Formula; Space group; Case; Theory; Volume [Å³ per atom]
BeV2O6 (beryllium vanadium oxide); P4_32_12, no. 96; -; DFT-HSE06; 16
MgGaAlSnAs4; I-4, no. 82; -; r2SCAN+rVV10; 25
La2Zn2BN3; Pc, no. 7; -; DFT-r2SCAN; 15
Ni3GeO5; C2/m, no. 12; -; r2SCAN+U; 10
CsLi3TiS4; P-43m; -; HSEsol; 27
LaGeSe3; P2_1/c, no. 14; spin-unpolarized; r2SCAN+rVV10; 27
Li3CoH6; C2/m; -; DFT-r2SCAN; 7
SiTe2; P21/c; -; r2SCAN+rVV10; 34